Calculated properties

Task: estimate the MACE-MPA-0 (machine-learned potential) result for In2Al3P3As2 (Imm2).
Answer: average volume per atom 23.9 Å³ per atom

Q: What does DFT (LDA) give for Rb2ScAgF6 (R-3)?
A: The average volume per atom is 15.6 Å³ per atom.